Computed values

Ba2AgIn (space group P4/mmm); DFT (r2SCAN); partial DOS of Ba 5d states at EF per eV and Ba atom 0.72; partial DOS of Ag 4d states at EF per eV and Ag atom 0.019; partial DOS of In 5s states at EF per eV and In atom 0.044; partial DOS of In 5p states at EF per eV and In atom 0.90
NaEu(SO4)2 (space group P2_1/m); DFT (r2SCAN); mean atoms-in-molecules (AIM) charge on Na 0.92 e; mean atoms-in-molecules (AIM) charge on Eu 2.23 e; mean atoms-in-molecules (AIM) charge on S 4.09 e; mean atoms-in-molecules (AIM) charge on O -1.42 e